DFT results

At the PBEsol level, the (010) surface of Sc3CoC4 in Immm (8.6 Å film) shows an average nearest-neighbor distance of 1.808 Å, a distance between the top and bottom atomic planes of the slab of 7.538 Å and a minimum atomic pair distance r_min of 1.345 Å.
According to PBEsol, the (100) surface of niobium tungsten oxide NbWO4 in P-421m, no. 113 (4.9 Å film) has an average nearest-neighbor distance of 1.914 Å, a distance between the top and bottom atomic planes of the slab of 5.130 Å and a minimum atomic pair distance r_min of 1.869 Å.
At the r2SCAN level, the (001) surface of Zr in Fm-3m (8.9 Å film) shows an average nearest-neighbor distance of 3.088 Å, a distance between the top and bottom atomic planes of the slab of 6.606 Å and a minimum atomic pair distance r_min of 3.088 Å.
According to PBE+D3(BJ), a sheet of CuSnO2 in P4mm (4 layers) has an average nearest-neighbor distance of 2.029 Å, a vertical height h between the lowest and highest atoms of 14.09 Å and a mean interlayer distance of 4.188 Å.
According to PBEsol, the (11-20) surface of NbWC in P3m1 (7.7 Å film) has an average nearest-neighbor distance of 2.086 Å, a distance between the top and bottom atomic planes of the slab of 6.184 Å and a minimum atomic pair distance r_min of 2.018 Å.
At the PBEsol level, the (010) surface of PdNiGe2 in Pmc21 (18.0 Å film) shows an average nearest-neighbor distance of 2.395 Å, a distance between the top and bottom atomic planes of the slab of 16.75 Å and a minimum atomic pair distance r_min of 2.348 Å.
At the PBEsol level, a (10-10)-oriented film of tantalum carbide Ta2C (about 8 Å thick, with Nb for the outermost Ta) shows an average nearest-neighbor distance of 2.136 Å, a vertical height h between the lowest and highest atoms of 6.692 Å and a nearest-neighbor distance between a substituted site and the rest of the film of 2.088 Å.
At the PBEsol level, a (110)-oriented film of intermetallic Sc2PtZn (about 9 Å thick, with Lu for the outermost Sc) shows an average nearest-neighbor distance of 2.768 Å, a vertical height h between the lowest and highest atoms of 7.423 Å and a nearest-neighbor distance between a substituted site and the rest of the film of 2.837 Å.
According to PBE, the (11-20) surface of CrMoCN in P3m1 (5.6 Å film) (remark: doubtful) has an average nearest-neighbor distance of 1.946 Å, a distance between the top and bottom atomic planes of the slab of 4.093 Å and a minimum atomic pair distance r_min of 1.852 Å.
At the PBEsol level, a (11-20)-oriented film of ordered InP0.5Sb0.5 (about 9 Å thick ({110} on the underlying cubic axes), with As for the outermost Sb) shows an average nearest-neighbor distance of 2.590 Å, a vertical height h between the lowest and highest atoms of 7.199 Å and a nearest-neighbor distance between a substituted site and the rest of the film of 2.632 Å.
At the rev-vdW-DF2 level, a sheet of InMnPCl in R3m (1 layer) shows an average nearest-neighbor distance of 2.541 Å, a vertical height h between the lowest and highest atoms of 5.296 Å and a cell length a of 3.286 Å.
According to PBEsol, the (001) ordered W0.5Mo0.5 surface in Imma, no. 74 (4.4 Å film) has an average nearest-neighbor distance of 2.561 Å, a distance between the top and bottom atomic planes of the slab of 2.111 Å and a minimum atomic pair distance r_min of 2.561 Å.